First-principles data

When Sn substituting for Ga (site 2 of 3) in Sr2Ga3Al [P-6m2] (1 in 12) is calculated with r2SCAN (remark: doubtful), the energy of substitution is -0.27 eV.
We ran PBEsol on neutral La_Ni (site 1 of 3) in La2Ni4AgP3 [P-4m2] (30-atom supercell, elemental reference states) and found that its defect formation energy is 2.52 eV.
When Rh3Cu4 [I4/mmm] is calculated with PBEsol, the bulk modulus K is 211 GPa.
When MgPbSnSe3 [P3m1] is calculated with r2SCAN, the cell parameter a is 4.163 Å and the cell length c is 10.34 Å.
When VFeMo6B8 [Cm] is calculated with HSE06, the net magnetization is 0.24 μB/atom.
When Sn6GaGe8C3 [P1] (middle pair) is calculated with PET-OMAD-S (machine-learned potential), the E(pair) − E(isolated defects) is 0.055 eV.
When neutral Li_i in GeSi11 [P31m] (36-atom supercell, Si-rich conditions) is calculated with LDA (remark: doubtful: it includes the strain energy of another functional's geometry), the defect formation energy is -0.07 eV.
We ran r2SCAN+D3(BJ) on Mg3SnSe4 [I-42m] and found that its calculated lowest direct band-gap energy E_dir is 2.019 eV.
When neutral Mo_Si (site 3 of 3) in MoCo3Si5 [I-4m2] (36-atom supercell) is calculated with PBEsol, the DOS near EF (about ±0.4 eV) is 0.316 states/eV per atom.
When PtPdNi2(11-20) [R-3m] (d_slab = 6.7 Å) is calculated with HSE06 (remark: doubtful: it includes the strain energy of another functional's geometry), the surface formation energy is 1.84 J m-2.
When ZnMn2Te4 [I4_1/amd] is calculated with HSE06, the DOS near EF (about ±0.4 eV) is 0.314 states/eV per atom, the spin polarization ratio near the Fermi energy is 91.98 % and the largest local magnetic moment (spin contribution) is 4.441 μB.
We ran LDA on neutral Vac_Mo in Ni2Mo3O8 [P6_3mc] (26-atom supercell, elemental reference states) (remark: doubtful: it includes the strain energy of another functional's geometry) and found that its defect formation energy is 5.43 eV.
When Cd_In (8-fold site) in La3YIn4 [P4/mmm] (1/16 substitution) is calculated with r2SCAN, the cell parameter a is 3.882 Å, the cell length c is 15.81 Å, the doped-site bond distance d_avg, averaged over the 8 nearest neighbours is 3.418 Å and the ΔV/V (per-atom volumes) is -0.139 %.
When P_As (site 1 of 2) in Sc4As3Te [P6_3/mmc] (1/18 substitution) is calculated with r2SCAN, the energy of substitution is -0.18 eV.
We ran PBEsol on Ge_Si in La5Si2Sb [Fmmm] (1/8 substitution) and found that its energy of substitution is -0.26 eV.
When an atomically thin sheet of PtSn2Nb2S10 [Cm] (layer count 1) is calculated with rVV10, the E_f is -0.63 eV/atom.
When neutral As_B (next to 1 P) in B6P3AsSb2 [Cm] (36-atom supercell) is calculated with rev-vdW-DF2, the calculated energy gap between occupied and unoccupied states is 0.000 eV.
When Y3RhGa3Sn2 [P-62m] is calculated with PET-MAD-S 1.6 (machine-learned potential) (remark: without LO-TO splitting), the highest Γ-point phonon frequency is 201 1/cm.
We ran r2SCAN on neutral Vac_Zn (site 2 of 3) in MgCdZn3O5 [Cm] (30-atom supercell) and found that its mean outward displacement of first-shell atoms from the defect site is 0.229 Å and its largest host-atom relaxation distance is 0.244 Å.
We ran LAK on the (010) surface of Mg3S2Se [Cc] (18.3 Å film) and found that its calculated lowest direct band-gap energy E_dir is 3.836 eV.
We ran HSE06 on Sr2ScAgTe4 [P2/m] and found that its E_f is -1.36 eV/atom.
When the (110) surface of Ti4Ru5Sn [P4/mmm] (4.3 Å film) is calculated with PBEsol, the surface formation energy is 2.29 J m-2.
When a (100) surface slab of KGeF3 (slab thickness of about 14 Å, indexed in the ordered cell, K atoms nearest the surface replaced with Na) is calculated with PBEsol, the average distance from each atom to its closest neighbor is 1.992 Å, the out-of-plane distance between the outermost atoms is 11.81 Å and the nearest-neighbour distance from a substitution site to the rest of the slab is 2.292 Å.
We ran PBEsol on Ni3Sb [I4/mmm] (remark: without LO-TO splitting) and found that its highest Γ-point phonon frequency is 256 1/cm.
We ran HSE06 on Co_Mn in phi-Mn3Al10 (1/6 substitution) (remark: doubtful: it includes the strain energy of another functional's geometry) and found that its energy of substitution is -1.00 eV.
When neutral S_i in Pb7STe6 [C2/m] (42-atom supercell) is calculated with HSE06, the calculated largest energy gap near the Fermi level is 1.040 eV and the calculated energy gap between occupied and unoccupied states is 1.040 eV.
We ran r2SCAN on Hf_Ti (site 1 of 3) in Ti5Co3 [P4/mmm] (1/20 substitution) and found that its cell parameter a is 3.006 Å, its cell length c is 12.71 Å, its doped-site bond distance d_avg, averaged over the 8 nearest neighbours is 2.646 Å and its ΔV/V (per-atom volumes) is 1.208 %.
When SrLa2(10-11) [P-3m1] (d_slab = 18.6 Å) is calculated with r2SCAN, the E_vac − EF is 2.63 eV.
We ran PBEsol on MoNi2(001) [I4/mmm] (d_slab = 16.1 Å) and found that its DOS near EF (about ±0.2 eV) is 1.063 states/eV per atom.
When CdZrF6 [Fm-3m] is calculated with MACE-MPA-0+D3(BJ) (machine-learned potential), the volume is 19.6 Å³/atom.
We ran LDA on ReB2-type RuB2(10-10) (d_slab = 7.5 Å) and found that its E_vac − EF is 5.26 eV.
When ZrMo3S7Cl [P1] (close dopant pair) is calculated with HSE06+D3(BJ), the DOS near EF (about ±0.4 eV) is 0.069 states/eV per atom.